First-principles data

PBEsol on HSE06 geometries predicts that interstitial Ti (Tiᵢ) in Ge (at the measured lattice, charge +1, spin 3/2, about Td symmetry, nucleus: Ge with 4 Ge at 2.44 to 2.45 Å, 4.71 Å from the atom with the most spin, mean of 12 alike) (remark: the isotropic part lacks core polarization) has an isotropic ⁷³Ge hyperfine constant of -1.26 MHz and a ⁷³Ge anisotropic hf coupling A_aniso (A∥ = A_iso + 2A_aniso) of 0.03 MHz.

r²SCAN on HSE06 geometries predicts that a Si–vacancy defect pair (SiGe–VO) in tetragonal GeO₂ (charge +1, spin 1/2, about C2v symmetry, nucleus: Ge with 6 O at 1.88 to 1.93 Å, 3.41 Å from the atom with the most spin) (remark: this charge is never the stable one; the isotropic part lacks core polarization) has an isotropic ⁷³Ge hyperfine constant of -45.0 MHz and a ⁷³Ge anisotropic hf coupling A_aniso (A∥ = A_iso + 2A_aniso) of -1.46 MHz.